Calculations on Hf$_2$TiN$_3$ in #12 with r2SCAN meta-GGA yield a N(E) within ~0.4 eV of E$_F$ of 0.334 states/eV per atom.

Calculations on Cu3Se2 in Cm with optB88-vdW yield a N(E) within ~0.4 eV of E$_F$ of 0.566 states/eV per atom.